{"formula": "INbSe", "sg": "R3m, No. 160", "xc": "r2SCAN+D4", "E_form [eV atom⁻¹]": -0.92}